We ran r2SCAN on orthorhombic ZrMg6Sc5 (Cmmm) and found that its DOS at E_F is 0.88 per eV per atom.
When SrYPd2Al4 (Amm2) is calculated with r2SCAN, the spectral width of the indefinite-permittivity range is 0.00 eV and the mean imaginary dielectric constant ε₂ due to interband transitions at wavelengths of 800 to 2500 nm is 31.
We ran r²SCAN shifted to the HSE06 gap on tetragonal NpPS4 (I41/acd) and found that its direct absorption onset at α = 1 μm⁻¹ is 2.98 eV, its computed onset energy in excess of the band gap E_g is 0.06 eV, its direct absorption onset at α = 10 μm⁻¹ is 3.17 eV, its absorption coefficient at 589 nm from direct transitions is 0.00 per μm and its ideal solar conversion efficiency of a 0.5 micron thick PV cell without phonon-assisted absorption is 4.7 %.
We ran r2SCAN on hexagonal ZnPdTi (P63/mmc) and found that its volume scaling exponent of the magnetic moment is 2.73 and its bulk modulus B is 148 GPa.
We ran r2SCAN on hexagonal Pd5Ba (P6/mmm) and found that its Re ε_r at 633 nm wavelength is -7.5 and its absorptive part ε_2 of the complex permittivity for 633 nm light is 18.
When monoclinic Al5Au7 (C2/m) is calculated with r2SCAN, the Au 5d electron count per atom (filled states) is 9.6, the occupied Au 5d band centre relative to E_F is -5.49 eV, the Al 3p electron count per atom (filled states) is 2.3 and the occupied Al 3p band centre relative to E_F is -4.56 eV.
When monoclinic Pt5Ni2Co2 (C2/m) is calculated with r2SCAN, the plasma energy is 4.76 eV, the RMS Fermi velocity is 3.91 ×10⁵ m/s, the ρ_0λ product is 10.5 ×10⁻¹⁶ Ω m², the lowest plasma frequency ω_p is 4.48 eV, the ħω_p (max) is 5.01 eV and the figure of merit ρλ along the optimal transport axis is 9.27 ×10⁻¹⁶ Ω m².
When Sc4Ni2PdZn (R-3m) is calculated with r2SCAN, the Sc 3d electron count per atom (filled states) is 1.9, the occupied Sc 3d band centre relative to E_F is -2.07 eV, the Ni 3d electron count per atom (filled states) is 8.9, the occupied Ni 3d band centre relative to E_F is -1.95 eV, the Pd 4d electron count per atom (filled states) is 9.3 and the occupied Pd 4d band centre relative to E_F is -3.96 eV.
When tetragonal Ga5Mn2V (I4/mmm) is calculated with r2SCAN, the plasma energy is 3.92 eV, the RMS Fermi velocity is 4.57 ×10⁵ m/s, the ρ_0λ product is 16.6 ×10⁻¹⁶ Ω m², the lowest plasma frequency ω_p is 3.08 eV, the ħω_p (max) is 4.28 eV and the figure of merit ρλ along the optimal transport axis is 14.8 ×10⁻¹⁶ Ω m².
We ran r2SCAN on hexagonal Ti4GeC2S (P-6m2) and found that its ρλ along the worst axis is 22.8 ×10⁻¹⁶ Ω m².
We ran HSE06 on SnGe2Se3 (P3m1) and found that its computed E_g is 0.48 eV.
When Ti3TeS8 (R-3m) is calculated with r²SCAN+rVV10, the avg. Bader vol. (Ti) is 8.9 Å3, the avg. Bader vol. (Te) is 17.1 Å3 and the avg. Bader vol. (S) is 26.4 Å3.